We ran PBEsol on substitutional P on Si sites at the (114)[1-10] symmetric tilt grain boundary of C11b-MoSi2 (1 solute atom per 0.81 nm²) (remark: not checked against measurements) and found that its solute binding energy at the most stable site relative to a substitutional site in bulk MoSi2, negative if bound is -0.33 eV.